Computed values

Compound	Space group	System	Theory	Result
Ca$_{3}$AuIn$_{3}$Ge$_{2}$	P-62m	-	PET-OMat-S (machine-learned potential)	bulk modulus 51 GPa
Zr$_{4}$NiCu	I422	Nb on the Zr site, 1-in-16 replacement	r2SCAN	substitution energy 0.4 eV
CeAgAs$_{2}$	P4/nmm	neutral Ce vacancy defect, 32-atom cell, chemical potentials of the pure elements	PET-OMat-S (machine-learned potential)	formation energy 4.1 eV
CsYSnCl$_{6}$	P312	-	LDA	computed band gap 3.8 eV
Sc$_{3}$Sn$_{2}$Si$_{3}$	P-62m	-	OFR2	computed band gap 0.0 eV
BaSr$_{2}$CrF$_{8}$	P-1	-	r2SCAN	formation energy -3.8 eV/atom
ZnSb2	P21/c	(100) surface, 9.8 Å film	HSE06	mean distance to the nearest neighbour 2.641 Å; distance between the film's outermost nuclei 8.212 Å; shortest distance between two atoms 2.625 Å
Rb$_{2}$VF$_{2}$Cl$_{4}$(110) surface	C2/m	22.4 Å thick film	HSE06	surface energy 0.1 J/m2